Simulation summary

[DD-PBE0 on HSE06 geometries] silicon (Si), defect pair of a native silicon interstitial and a substitutional indium dopant, charge 0, spin 1/2, about Cs symmetry, nucleus: Si with 3 Si at 2.34 to 2.35 Å and 1 In at 2.59 Å, 2.94 Å from the atom with the most spin (remark: probably depends on the cell's size; the isotropic part lacks core polarization): isotropic ²⁹Si hyperfine coupling a = -28.2 MHz, axial ²⁹Si hyperfine coupling b (A∥ = a + 2b) = -2.81 MHz